crystal & symmetry & method & highest plasma frequency [eV] & ratio of the highest to the middle plasma frequency \\
\hline
CLuOs & P4/mmm, No. 123 & r²SCAN+rVV10 & 9.48 & 2.3 \\
B2Ir3La & P6/mmm, No. 191 & r²SCAN+rVV10 & 4.71 & 1.4 \\